Simulation summary

wurtzite GaN (P63mc), Pt on Ga's site, charge +1, spin 1, about Cs symmetry, nucleus: Ga with 4 N at 1.93 to 1.99 Å, 3.24 Å from the atom with the most spin, mean of 2 alike by r²SCAN on HSE06 geometries (remark: the ground state is unsure) => quadrupole coupling eQVzz/h of ⁶⁹Ga 15.1 MHz, net spin on the atom (in its Voronoi cell) 0.008 electrons
Si (Fd-3m), cleavage on the (310) plane, a cut that shares one atomic plane's atoms between the two sides by r2SCAN (remark: this cut was chosen for its relaxed work, and a flat one may break fewer bonds) => density of broken bonds 12.8 per nm²
cubic boron nitride, Hᵢ–Hᵢ pair, charge +1, spin 1/2, about C3v symmetry, nucleus: N with 4 B at 1.51 to 1.58 Å, 2.01 Å from the atom with the most spin, mean of 3 alike by PBEsol on HSE06 geometries (remark: this charge is never the stable one) => isotropic ¹⁴N hyperfine coupling a 4.44 MHz, axial ¹⁴N hyperfine coupling b (A∥ = a + 2b) 2.61 MHz, quadrupole coupling eQVzz/h of ¹⁴N 0.75 MHz, net spin on the atom (in its Voronoi cell) 0.038 electrons
a-In-Ga-O (cation ratio In:Ga = 3:1), O atom (bonded to 1 In and 2 Ga at 1.81 to 2.20 Å), pristine, quenched model 5 by r²SCAN with semicore states (remark: such values missed their lab check; a learned potential made the glass) => quadrupole coupling C_Q of ¹⁷O 5.50 MHz
fluorinated wurtzite ZnO(0001), with 5.6 bridging F per nm², C atom (in C3H9Si; bonded to 3 H and Si; one of 3 alike) of reacted SiMe3Cl (split into C3H9FSi (with F from the slab, with no bond to the surface) and Cl (on Zn)), adsorbed at a surface density of 0.92 × 10¹⁴ per cm² by r²SCAN on r²SCAN+rVV10 geometries (remark: the slab has an unscreened polarization field; other products may be lower) => Bader charge of C (ground state) -0.78 e, Bader charge of C (with the core hole, counting its charge) -1.42 e, adsorbate's gain of Bader electrons with the core hole (which overstates the charge transfer) 0.12, range of the initial-state C 1s shifts over the like atoms (highest less lowest) 0.25 eV
gas-phase formation of VO(SiCl₃)Cl₂ and HCl from VOCl₃ and SiHCl₃ by silylation by transition-state theory with Eckart tunneling on r²SCAN-D4//ωB97X-D3(BJ) (remark: not checked against measurements) => log10 of the rate constant in cm³ molecule⁻¹ s⁻¹ (100 °C, high-pressure limit) -37.9, log10 of the rate constant in cm³ molecule⁻¹ s⁻¹ (200 °C, high-pressure limit) -32.9, log10 of the rate constant in cm³ molecule⁻¹ s⁻¹ (300 °C, high-pressure limit) -29.7, log10 of the rate constant in cm³ molecule⁻¹ s⁻¹ (400 °C, high-pressure limit) -27.4
H interstitial in amorphous In-Nb-O (In:Nb = 5:1), charge state -1, OH group bound to Nb (2.04 Å) and In (2.19 Å) through O, H···O distance to the next O 1.82 Å by r2SCAN (remark: a learned potential made the glass; this method's wavenumbers just missed their lab check) => harmonic O-H stretch wavenumber 3579 cm-1, O-H bond length 0.971 Å, Bader charge of H 0.61 e
alpha-aluminium oxide (R3̄c), Hᵢ–Hf_{Al} pair, net spin moment: 1 μB for charge +1, 0 μB for charge 0 by HSE06 (remark: one charge is never the lowest (negative U); such barriers missed their lab check, and real ones can be far lower) => classical capture barrier from the configuration-coordinate curves (electron capture at charge +1) 1.63 eV, Marcus capture barrier (electron capture at charge +1) 1.48 eV, classical capture barrier from the configuration-coordinate curves (hole capture at charge 0) 0.38 eV, Marcus capture barrier (hole capture at charge 0) 0.29 eV
gaseous Y(NHMe)3⁺, doublet, cation of: tris(methylamido)yttrium by ωB97X-D3(BJ) => Hirshfeld charge on the Y atom 0.96 e, least positive Hirshfeld charge on one methylamido ligand -0.15 e, most positive Hirshfeld charge on one methylamido ligand 0.32 e, Hirshfeld spin population on the Y atom 0.02, lowest Hirshfeld spin population on one methylamido ligand 0.00, highest Hirshfeld spin population on one methylamido ligand 0.95
gaseous MoCp2Me2, name: bis(cyclopentadienyl)dimethylmolybdenum by G0W0@ωB97X-D3(BJ)//ωB97X-D3(BJ) (remark: not checked against measurements) => binding energy of occupied level 7 (counted from the highest, with levels of like energy grouped) 12.1 eV, binding energy of occupied level 8 (counted from the highest, with levels of like energy grouped) 13.0 eV, binding energy of occupied level 9 (counted from the highest, with levels of like energy grouped) 13.2 eV, binding energy of occupied level 10 (counted from the highest, with levels of like energy grouped) 13.5 eV, binding energy of occupied level 11 (counted from the highest, with levels of like energy grouped) 13.8 eV, binding energy of occupied level 12 (counted from the highest, with levels of like energy grouped) 14.0 eV
an O vacancy near the interface of amorphous HfO2 on amorphous Al2O3, 1.9 Å into the amorphous Al2O3 from interface 1, at a site bonded to 3 Al by r2SCAN (remark: one site in one model; a metastable level in HSE06; the same calculation in HSE06 missed its lab check) => transition level above valence band of amorphous HfO2 (+1/0) 2.80 eV
m-HfO₂(1̄11) fluorinated to 18.3 F atoms/nm², one impact of a neutral 75 eV Ar atom, incidence: normal, impact parameters: 1.14 Å (F, 1.0 Å above origin) and 1.30 Å (Hf, 0.5 Å below origin), slab temperature: 0 K, depth origin: topmost host atom, positive downward by r²SCAN molecular dynamics (remark: one trajectory, not a mean) => kinetic energy of the projectile (at 22.3 fs) 38.13 eV, kinetic energy of the projectile (at 23.3 fs) 36.01 eV, kinetic energy of the projectile (at 102.3 fs) 0.63 eV, kinetic energy of the projectile (at 356.9 fs) 0.78 eV, kinetic energy of the projectile (at 578.7 fs) 0.84 eV, kinetic energy of the projectile (at 806.3 fs) 0.11 eV
the transition state of the gas-phase protolysis Ti(CH3CH(CH3)O)4 + HI → Ti(CH3CH(CH3)O)3I + CH3CH(CH3)OH, singlet path by ωB97X-D3(BJ) => H-O distance (forming bond) 1.53 Å, H-O Mayer bond order (forming bond) 0.12
RuF₅* dissociation to RuF₄* + F* on O/Ru(0001) with 9.8 O atoms/nm², in-plane cell area 1.02 nm² by rev-vdW-DF2 (remark: this method missed its lab check on clean surfaces' barriers) => activation barrier from the adsorbed reactant 0.89 eV, energy of the transition state relative to the gas-phase reactant -1.25 eV
LiNbO3-type lithium metatantalate, Pd_{Ta} defect by DD-RSH-CAM (remark: less sure for a partly filled d or f shell; the carriers may be the host's own; a charge may not be stable) => transition level above valence band (+3/+2) 1.54 eV, transition level below conduction band (+3/+2) 5.00 eV
near-interface O vacancy in Al₂O₃/Ge(001), within the amorphous Al₂O₃ layer, 6.0 Å from its boundary with the upper (001) face of Ge (interface 1), bonded neighbors of the site: 3 Al by r2SCAN (remark: one site in one model; shallow levels aren't counted; includes a wider rearrangement of the stack; a lower structure may be missing) => stable charge across the gap of Ge 2 e
Al2O3 on Ga-terminated GaAs(001), O atom (bonded to 1 Al at 1.78 Å and 2 Ga at 1.85 to 2.26 Å; 2.3 Å from the defect's centre; 0.2 Å into the amorphous Al2O3 from the interface) at a Ga dangling bond (backed by two As and one O) (charge -1; 0.2 Å into the GaAs from the interface) in a stack by HSE06 ΔSCF (remark: atoms' shifts narrowly missed their lab check; one small model of the interface; includes a wider rearrangement of the stack) => core-level O 1s binding-energy shift (relative to the mean line inside the amorphous Al2O3 without the defect) -1.91 eV
α-cristobalite SiO2(101) with 4.9 single silanols per nm², band of the antisymmetric Ru-C stretch of C bonded to O and Ru (mixed with the torsion of OH bonded to Si; one mode per cell) at the reacting site after the step Ru(chd)(CO)3 → Ru(chd)(CO)2* + CO (chd = 1,3-cyclohexadiene), 1.6 nm² cell by rev-vdW-DF2 (remark: not checked against measurements; the product may have lower forms) => infrared intensity (per cell, field normal to the surface) 1.9 km/mol
a-HfO₂ on a-In₂O₃, O atom (bonded to 1 Al at 1.84 Å, 1 In at 2.11 Å and 1 Hf at 2.14 Å; bonded to the added Al; 1.4 Å into the amorphous In2O3 from the interface) at Al on In's site with added H (charge +1; 3.5 Å into the amorphous In2O3 from the interface) in a stack by r²SCAN ΔSCF on HSE06 geometries (remark: atoms' shifts narrowly missed their lab check; one small model of the interface; includes a wider rearrangement of the stack) => core-level O 1s binding-energy shift (relative to the same atom without the defect) 0.76 eV
amorphous Ta₃₆Si₁₄N₅₀ with one added Li atom, geometry-optimized from the largest cavities, site average by RPBE on r²SCAN geometries (remark: the same calculation in r2SCAN missed its lab check; a learned potential made the glass; the glass settled further at some sites; an estimate, as the glass settled further at some sites; other atoms move most in some hops; single hops understate the barrier to diffusion) => solution energy at the easiest hop's saddle (against bulk Li) 0.48 eV
SiH₂Cl on Si-terminated tetragonal WSi₂(112) with 18.5 preadsorbed W atoms per nm², in-plane cell area 1.24 nm² by rev-vdW-DF2 (remark: this method missed its lab check on clean surfaces; an adsorbed state may be short-lived; the layer is metastable) => formation energy (against SiH4(g), HCl(g) and H2(g)) -3.79 eV, change in adsorption energy from the clean surface (positive if weaker) -2.09 eV
interstitial O near the interface of HfO2 on GaN(0001), 0.3 Å into the GaN from interface 1, the Ga face, (0001), of GaN against HfO2, bonded to 1 Ga + 1 N at charge 0, bonded to 1 Ga + 2 Hf at charge -2 by HSE06 (remark: one site in one model; shallow levels aren't counted; the defect moves or rebonds away from this site; its depth differs with its charge) => stable charge with the Fermi level at the VBM of GaN 0.00 e, stable charge with the Fermi level at the CBM of GaN -2 e
a-InGaZnO₄ (cooling rate 270 K/ps), Zn atom (with a share of the trapped electrons; neighbours O at 2.01, 2.02 and 2.26 Å; nearest metal Zn at 2.84 Å; 1.58 Å from the defect) at an O vacancy with one H 2.3 Å away (charge -1; as H on metal; the missing O was bonded to 2 In and 2 Zn; the metals nearest to the vacant site are Zn at 1.6 Å, In at 1.8 Å, Zn at 1.9 Å, In at 2.3 Å and Ga at 3.4 Å) by HSE06 ΔSCF on r²SCAN geometries (remark: not checked against measurements; a learned potential made the glass; it may ionize in a larger cell; metals trap two of the electrons, and in HSE06 such forms are almost never as stable as charge +1; without the cell's charged background, about 0.2 eV higher per unit of positive charge) => core-level Zn 2p binding-energy shift (relative to its element's mean in the defect-free film) -0.01 eV
interstitial H near the interface of Si3N4 on GaN(1-100), 0.8 Å into the amorphous Si3N4 from interface 2, bonded to 1 N at charge +1, bonded to 1 Ga + 1 Si at charge -1 by r2SCAN (remark: one site in one model; the same calculation in HSE06 missed its lab check) => effective correlation energy U (charge 0) -3.11 eV